Computed values

When HCl adsorbed on α-cristobalite SiO2(101) with 4.9 single silanols per nm² (coverage 0.61 per nm², intact) is calculated with r²SCAN+rVV10, the minimum H-bond length, adsorbate Cl-H···O (H···acceptor distance) is 1.59 Å and the largest change in Cl-H bond length on adsorption is 0.067 Å.